At the r²SCAN level, In on Ge's site next to In on Ge's site in diamond-cubic Ge (space group Fd-3m) (at the measured lattice, charge 0, atom: Ge with 3 Ge at 2.43 to 2.46 Å and 1 In at 2.54 Å, 2.5 Å from the defect) shows a Bader charge of Ge (ground state) of -0.14 e and a change in the Bader charge of Ge (from the perfect crystal) of -0.14 e.